HSE predicts that n-type carriers in β-LiErO₂ has a thermoelectric power at 600 K and a carrier density of 1e+18 cm⁻³ of -484 μV K⁻¹, a thermoelectric power at 600 K and a carrier density of 1e+19 cm⁻³ of -288 μV K⁻¹ and a thermoelectric power at 600 K and a carrier density of 1e+20 cm⁻³ of -117 μV K⁻¹.

r2SCAN+SOC predicts that holes in ullmannite-type IrSbSe (space group P2₁3) has a thermoelectric power at 600 K and a carrier density of 1e+18 cm⁻³ of 653 μV K⁻¹, a thermoelectric power at 600 K and a carrier density of 1e+19 cm⁻³ of 456 μV K⁻¹, a thermoelectric power at 600 K and a carrier density of 1e+20 cm⁻³ of 263 μV K⁻¹ and a thermoelectric power at 600 K and a carrier density of 1e+21 cm⁻³ of 106 μV K⁻¹.